Calculated properties

Calculations on the N<sub>O</sub>–V<sub>O</sub> center in ZnGaInO<sub>4</sub> (space group P2/m, No. 10) (in the cation-ordered cell, at one O site with 2 Ga and 2 Zn nearest neighbours (average bond 2.03 Å) and another O site with 3 In and 1 Zn nearest neighbours (average bond 2.12 Å), spin moment 0 μB for charge +3 and 1 μB for charge +2) with DD-r2SCAN (remark: one charge is never the lowest (negative U); a lower electronic state was found; the pair isn't bound at some charges; from an extrapolated curve; such values missed their lab check) yield a relaxation energy (charge +2, from the geometry of charge +3) of 5.98 eV.